First-principles data

crystal & space group & theory & remark & result \\
\hline
orthorhombic MgZrO$_{3}$ (magnesium zirconate) & Amm2 & M05-2X & - & calculated smallest direct gap 6.714 eV; median energy of the optical transitions 12.43 eV \\
orthorhombic Ag$_{3}$La$_{4}$Rh & Pmm2 & HSE06 hybrid DFT & - & lowest optical phonon at the zone centre (negative if imaginary) 23.91 cm⁻¹ \\
orthorhombic CrSb$_{2}$Ti$_{6}$ & Amm2 & MACE-MPA-0 (machine-learned potential) & doubtful: it relaxed to a cell whose proportions differ from the given one's by over 8% & shear modulus (Hill average) 46.94 GPa; Young's modulus (Hill average) 123.9 GPa; elastic constant C11 177.1 GPa; elastic constant C12 99.18 GPa; elastic constant C13 92.27 GPa; elastic constant C33 127.5 GPa \\
orthorhombic BaCuInS$_{3}$ & Cmcm & WC & - & onset of strong absorption (10 per μm) 1.657 eV; reflectance at 589 nm 24.99 %; refractive index at 589 nm 2.902; extinction coefficient at 589 nm 0.498; refractive index at 193 nm 2.005; extinction coefficient at 193 nm 2.096 \\